amorphous gallium-zinc oxide (1:2 Ga:Zn), O atom (bonded to 1 Ga and 3 Zn; 3.27 Å from the defect) at interstitial H (charge -1; as H on metal; nearest metals Zn at 1.6 Å, Zn at 1.7 Å, Ga at 2.5 Å, Zn at 2.9 Å and Zn at 2.9 Å) / HSE06 on r²SCAN geometries (remark: such values missed their lab check; a learned potential made the glass; usually not the lowest form at this charge; includes a lasting rearrangement of the glass; the sign means little, as η is near 1) / quadrupole coupling C_Q of ¹⁷O: 2.14 MHz
amorphous Ga-Zn oxide (Ga:Zn = 2:1), O atom (bonded to 3 Ga; 2.93 Å from the defect) at an O vacancy (charge 0; the missing O was bonded to 3 Ga; nearest metals Ga at 1.4 Å, Ga at 1.5 Å, Ga at 2.8 Å, Ga at 3.4 Å and Ga at 3.6 Å) / r2SCAN (remark: such values missed their lab check; a learned potential made the glass; includes a lasting rearrangement of the glass) / quadrupole coupling C_Q of ¹⁷O: 5.59 MHz / field-gradient asymmetry η: 0.78
amorphous In-Zn oxide (In:Zn = 2:1), O atom (bonded to 3 In and 1 Zn at 2.06 to 2.25 Å), defect-free, quenched sample 8 / HSE06 on r²SCAN geometries (remark: such values missed their lab check; a learned potential made the glass) / quadrupole coupling C_Q of ¹⁷O: 1.82 MHz
amorphous In-Ga-Zn oxide (In:Ga:Zn = 1:4:1), O atom (bonded to 4 Ga at 1.94 to 2.01 Å), defect-free, quenched sample 7 / r2SCAN (remark: such values missed their lab check; a learned potential made the glass) / quadrupole coupling C_Q of ¹⁷O: -1.54 MHz / field-gradient asymmetry η: 0.77
amorphous indium-zinc oxide (5:1 In:Zn), O atom (bonded to 3 In and 1 Zn; to 4 In without the defect; 3.76 Å from the defect) at interstitial H (charge -1; as a hydroxyl; nearest metals Zn at 2.4 Å, In at 2.6 Å, In at 2.6 Å, In at 2.7 Å and In at 2.9 Å) / LAK on r²SCAN geometries (remark: such values missed their lab check; a learned potential made the glass; metals trap two of the electrons, and in HSE06 such forms are almost never as stable as charge +1; includes a lasting rearrangement of the glass) / quadrupole coupling C_Q of ¹⁷O: -3.39 MHz
a-In–Ga–Zn–O with cation ratio In:Ga:Zn = 1:1:2, O atom (bonded to 1 In, 1 Ga and 2 Zn; 3.29 Å from the defect) at an O vacancy (charge +2; the missing O was bonded to 4 Zn; nearest metals Zn at 1.9 Å, Zn at 2.2 Å, Zn at 2.4 Å, Zn at 2.7 Å and Zn at 2.9 Å) / LAK on r²SCAN geometries (remark: such values missed their lab check; a learned potential made the glass) / quadrupole coupling C_Q of ¹⁷O: 2.43 MHz
amorphous Ga-Zn oxide (Ga:Zn = 1:5), O atom (bonded to 4 Zn at 1.88 to 2.07 Å), defect-free, quenched sample 7 / HSE06 on r²SCAN geometries (remark: such values missed their lab check; a learned potential made the glass) / quadrupole coupling C_Q of ¹⁷O: 2.98 MHz
amorphous gallium-zinc oxide (1:1 Ga:Zn), O atom (bonded to 2 Ga and 1 Zn at 1.84 to 2.02 Å), non-defective cell, melt-quench realization 5 / HSE06 on r²SCAN geometries (remark: such values missed their lab check; a learned potential made the glass) / quadrupole coupling C_Q of ¹⁷O: 5.60 MHz
amorphous InGaZnO4 (cooled at 3 K/ps), O atom (bonded to 1 In, 1 Ga and 1 Zn; 3.90 Å from the defect) at an O vacancy holding two H (charge +2; as one H on metal and a hydroxyl; the missing O was bonded to 2 In and 2 Zn; nearest metals In at 2.1 Å, In at 2.1 Å, Zn at 2.2 Å, Zn at 2.5 Å and Ga at 3.4 Å) / r2SCAN (remark: such values missed their lab check; a learned potential made the glass) / quadrupole coupling C_Q of ¹⁷O: -2.97 MHz / field-gradient asymmetry η: 0.86
amorphous indium-gallium oxide (1:5 In:Ga), O atom (bonded to 1 In and 2 Ga at 1.83 to 2.18 Å) (the lower in coupling of 2 such), non-defective cell, melt-quench realization 6 / HSE06 on r²SCAN geometries (remark: such values missed their lab check; a learned potential made the glass) / quadrupole coupling C_Q of ¹⁷O: 5.37 MHz
amorphous indium-gallium oxide (2:1 In:Ga), O atom (bonded to 3 In and 1 Ga; 2.84 Å from the defect) at an O vacancy holding one H (charge -1; as H on metal; the missing O was bonded to 2 In and 1 Ga; nearest metals Ga at 1.9 Å, In at 2.1 Å, In at 2.3 Å, In at 3.2 Å and Ga at 3.3 Å) / HSE06 on r²SCAN geometries (remark: such values missed their lab check; a learned potential made the glass; metals trap two of the electrons, and in HSE06 such forms are almost never as stable as charge +1) / quadrupole coupling C_Q of ¹⁷O: -1.12 MHz
amorphous indium-gallium oxide (1:2 In:Ga), O atom (bonded to 2 In and 2 Ga at 1.91 to 2.48 Å), non-defective cell, melt-quench realization 7 / HSE06 on r²SCAN geometries (remark: such values missed their lab check; a learned potential made the glass) / quadrupole coupling C_Q of ¹⁷O: 3.31 MHz
a-In–Ga–Zn–O with cation ratio In:Ga:Zn = 2:3:1, O atom (bonded to 2 In, 1 Ga and 1 Zn at 1.84 to 2.48 Å), non-defective cell, melt-quench realization 7 / r2SCAN (remark: such values missed their lab check; a learned potential made the glass) / quadrupole coupling C_Q of ¹⁷O: -1.99 MHz / field-gradient asymmetry η: 0.73
a-In–Ga–Zn–O with cation ratio In:Ga:Zn = 1:3:6, O atom (bonded to 1 Ga and 2 Zn; to 1 Ga and 3 Zn without the defect; 2.49 Å from the defect) at an O vacancy (charge +2; the missing O was bonded to 1 Ga and 3 Zn; nearest metals Zn at 2.0 Å, Zn at 2.5 Å, Zn at 2.8 Å, Zn at 2.8 Å and Ga at 3.0 Å) / r2SCAN (remark: such values missed their lab check; a learned potential made the glass; includes a lasting rearrangement of the glass) / quadrupole coupling C_Q of ¹⁷O: 4.03 MHz / field-gradient asymmetry η: 0.38
amorphous indium-gallium oxide (1:1 In:Ga), O atom (bonded to 2 In and 2 Ga; 3.36 Å from the defect) at an O vacancy (charge 0; the missing O was bonded to 3 In and 1 Ga; nearest metals In at 1.7 Å, In at 2.0 Å, In at 2.4 Å, Ga at 2.4 Å and Ga at 3.4 Å) / HSE06 on r²SCAN geometries (remark: such values missed their lab check; a learned potential made the glass) / quadrupole coupling C_Q of ¹⁷O: -2.12 MHz
amorphous indium-zinc oxide (1:3 In:Zn), O atom (bonded to 3 In and 1 Zn at 2.04 to 2.25 Å), non-defective cell, melt-quench realization 6 / HSE06 on r²SCAN geometries (remark: such values missed their lab check; a learned potential made the glass) / quadrupole coupling C_Q of ¹⁷O: 2.41 MHz
a-In–Ga–Zn–O with cation ratio In:Ga:Zn = 3:2:1, O atom (bonded to 2 In, 1 Ga and 1 Zn at 1.86 to 2.48 Å), non-defective cell, melt-quench realization 8 / HSE06 on r²SCAN geometries (remark: such values missed their lab check; a learned potential made the glass; the sign means little, as η is near 1) / quadrupole coupling C_Q of ¹⁷O: 3.98 MHz
amorphous In-Zn oxide (In:Zn = 1:1), O atom (bonded to 2 In and 2 Zn; 2.69 Å from the defect) at interstitial H (charge -1; as H on metal; nearest metals Zn at 1.6 Å, In at 2.0 Å, Zn at 2.4 Å, Zn at 2.7 Å and Zn at 3.1 Å) / LAK on r²SCAN geometries (remark: such values missed their lab check; a learned potential made the glass; usually not the lowest form at this charge; includes a lasting rearrangement of the glass) / quadrupole coupling C_Q of ¹⁷O: 0.67 MHz
amorphous In-Ga-Zn oxide (In:Ga:Zn = 2:1:3), O atom (bonded to 1 In and 2 Ga; 2.64 Å from the defect) at an O vacancy with one H 3.7 Å away (charge +1; as H on metal; the missing O was bonded to 3 In and 2 Zn; the metals nearest to the vacant site are Zn at 2.2 Å, In at 2.2 Å, In at 2.3 Å, In at 2.5 Å and Zn at 2.5 Å) / r2SCAN (remark: such values missed their lab check; a learned potential made the glass) / quadrupole coupling C_Q of ¹⁷O: 5.01 MHz / field-gradient asymmetry η: 0.39
amorphous gallium-zinc oxide (5:1 Ga:Zn), O atom (bonded to 1 Ga and 2 Zn; 2.73 Å from the defect) at interstitial H (charge -1; as H on metal; nearest metals Ga at 1.6 Å, Zn at 2.0 Å, Ga at 3.1 Å, Zn at 3.1 Å and Zn at 3.2 Å) / r2SCAN (remark: such values missed their lab check; a learned potential made the glass; usually not the lowest form at this charge; includes a lasting rearrangement of the glass) / quadrupole coupling C_Q of ¹⁷O: 5.55 MHz / field-gradient asymmetry η: 0.29
a-In–Ga–Zn–O with cation ratio In:Ga:Zn = 3:1:1, O atom (bonded to 2 In and 1 Ga at 1.98 to 2.14 Å), non-defective cell, melt-quench realization 5 / HSE06 on r²SCAN geometries (remark: such values missed their lab check; a learned potential made the glass) / quadrupole coupling C_Q of ¹⁷O: 5.80 MHz
In2O3 with an amorphous structure, O atom (bonded to 4 In at 2.11 to 2.32 Å), non-defective cell, melt-quench realization 5 / r2SCAN (remark: such values missed their lab check; a learned potential made the glass) / quadrupole coupling C_Q of ¹⁷O: 3.08 MHz / field-gradient asymmetry η: 0.48